Calculated properties

* PdMg$_{11}$La in C2/m: r²SCAN energy of formation -0.18 eV per atom
* PdPt3In in Pnma: r²SCAN energy of formation -0.36 eV per atom
* Zn$_{4}$FeTi in F-43m: r²SCAN energy of formation -0.08 eV per atom
* Ba$_{7}$GeN$_{6}$ in Pbcn: r²SCAN energy of formation -0.65 eV per atom